Computed values

## tantalum germanide (TaGe) (space group P6₃/mmc)
DFT-HSE06 results
remark: doubtful: it includes the strain energy of another functional's geometry
total-energy difference E − E_P213: 219.2 meV/atom

## VSi (space group Fm-3m)
DFT-HSE06 results
remark: doubtful: it includes the strain energy of another functional's geometry
total-energy difference E − E_P213: 500.2 meV/atom